When a substrate-free ZrO2 film 6 cation layers thick, cut parallel to the (-111) plane of the monoclinic P21/c crystal (bare, doped with 2 Dy for Zr and 1 O vacancy per 44 Å² cell, dopants in the outermost cation layer) is calculated with r²SCAN on r²SCAN+rVV10 geometries (remark: the same calculation in r2SCAN+rVV10 missed its lab check), the Dy segregation energy from the middle of the slab, negative values favourable is -0.960 eV per Dy.